First-principles data

At the PBE level, A15 Ti3Ir (space group Pm-3n) (remark: doubtful: the average over energy may be far from the value at the Fermi level itself, and can even change the other way) shows a density of states N(E) averaged over approximately EF ± 0.4 eV of 1.329 states/eV per atom.
At the PBE level, Al4P3As (space group I2_12_12_1, orthorhombic) shows a K0 of 79 GPa.
At the PBEsol level, neutral hydrogen at an interstitial site (H_i) in FeNiF4 (space group Cmmm, orthorhombic) (supercell size: 24 atoms) (remark: doubtful: the moment doesn't fit the electron count, so bands are partly filled on this k-mesh) shows a total spin moment per cell of 9.705 μ_B and a maximum spin magnetic moment on a single atom of 3.546 μ_B.
According to r2SCAN, Li2SeS (space group P6_3mc, hexagonal) has a computed E_gap of 0.8 eV.
At the rev-vdW-DF2 level, a 2D form of silicon carbide (space group P-6m2, hexagonal) (2-layer stack) shows a mean nearest-neighbour distance of 1.787 Å, a geometric thickness (center to center of the outermost atoms) of 3.372 Å and an average interlayer distance d of 3.360 Å.
At the PBE+D3(BJ) level, SnSSe (space group Cm, monoclinic) shows a mean atomic volume of 24 Å^3/atom.
According to PBEsol, CsAg2Cl2Br (space group P2_1/m, monoclinic) has an average nearest-neighbor distance around Br (CN = 4) of 2.767 Å.
According to B3LYP, neutral interstitial molybdenum (Mo_i) in WMoS4 (space group P-6m2, hexagonal) (supercell size: 24 atoms) (remark: doubtful) has a total spin moment per cell of 0.500 μ_B and a maximum spin magnetic moment on a single atom of 0.131 μ_B.
According to PBE, the (110) surface of tetragonal WSi2 (space group I4/mmm) (6.9 Å film) has a density of states N(E) averaged over approximately EF ± 0.2 eV of 0.719 states/eV per atom.
According to HSE06, the (11-20) face of ScAl3N4 (space group P3m1, trigonal) (slab thickness = 6.4 Å) has an EA of 2.1 eV.
At the PBEsol level, a neutral tellurium vacancy (VTe) in SnCdTe2 (space group R-3m, rhombohedral) (supercell size: 28 atoms) shows a mean outward displacement of first-shell atoms from the defect site of -0.116 Å and a displacement d_max of the most displaced host atom of 0.936 Å.
According to PBE, the (100) surface of HfZrCN (space group Pmn21) (4.8 Å film) has a surface energy γ of 2.7 J m⁻².